| Formula | Method | Depth of the first electron [eV] | Optical depth of the first electron [eV] | Binding energy [eV] |
|---|---|---|---|---|
| complex of a three-coordinate vacancy and two tin impurities in polar-phase HfO2 for Δμ(O) = −2 eV | r2SCAN (Freysoldt) | 2.90 | 4.33 | 0.473 |